Computed values

| compound | space group | case | theory | remark | net spin on the atom (in its Voronoi cell) [electrons] |
|---|---|---|---|---|---|
| diamond cubic Si | - | platinum in an interstitial position, charge +1, spin 1/2, about C2h symmetry, nucleus: Si with 4 Si at 2.32 to 2.60 Å and 1 Pt at 2.41 Å, 2.6 Å from the atom with the most spin, mean of 4 alike | PBEsol on HSE06 geometries | probably depends on the cell's size | 0.019 |
| 4H-SiC | - | chlorine incorporated on the carbon sublattice, 4H polytype, charge 0, spin 1/2, on the hexagonal site of C, about Cs symmetry, nucleus: C with 4 Si at 1.88 to 1.89 Å, 4.38 Å from the atom with the most spin, mean of 2 alike | r2SCAN on HSE06 geometries | - | 0.016 |
| m-HfO2 | - | molybdenum in an interstitial position, charge +1, spin 1/2, about C1 symmetry, nucleus: Mo with 6 O at 2.10 to 2.23 Å and 3 Hf at 2.58 to 2.70 Å, part of the defect and with the most spin | PBEsol on HSE06 geometries | - | 0.722 |
| Si2N2O | Cmc21 | N on O's site next to a vacancy of O, charge +2, spin 1/2, about Cs symmetry, nucleus: Si with 4 N at 1.68 to 1.75 Å, 1.68 Å from the atom with the most spin, mean of 2 alike | PBEsol on HSE06 geometries | - | 0.001 |
| zinc-blende SiGe | F-43m | interstitial Fe, an ordered alloy, charge 0, spin 1, about Td symmetry, nucleus: Si with 4 Ge at 2.40 Å, 6.05 Å from the atom with the most spin, mean of 12 alike | PBEsol on HSE06 geometries | - | 0.000 |
| α-quartz SiO2 | - | carbon incorporated on the silicon sublattice complexed with magnesium incorporated on the silicon sublattice, charge -1, spin 1/2, about C1 symmetry, nucleus: Si with 4 O at 1.60 to 1.66 Å, 1.66 Å from the atom with the most spin | r2SCAN on HSE06 geometries | - | -0.006 |
| hexagonal La2O3 | - | aluminum incorporated on the lanthanum sublattice, charge -1, spin 1/2, about Cs symmetry, nucleus: La with 7 O at 2.37 to 2.83 Å, 3.9 Å from the atom with the most spin | r2SCAN on HSE06 geometries | the cell is far too small for this state | 0.056 |
| beta-Si3N4 | P63/m | Ti on Si's site, charge -2, spin 1, about Cs symmetry, nucleus: Si with 4 N at 1.72 to 1.74 Å, 4.66 Å from the atom with the most spin | r2SCAN on HSE06 geometries | - | 0.009 |